[r2SCAN+rVV10] isolated AlN(10-10) slab of 6 cation planes built from the P6_3mc wurtzite phase, 1 adsorbed H2O per face in a 2×1 cell (31 Å²) (remark: not checked against measurements): interlayer spacing between cation layers 1 and 2 (numbered from the surface, averaged over both faces) = 2.689 Å, interlayer spacing between cation layers 2 and 3 (numbered from the surface, averaged over both faces) = 2.684 Å, interlayer spacing between cation layers 3 and 4 (numbered from the surface, averaged over both faces) = 2.686 Å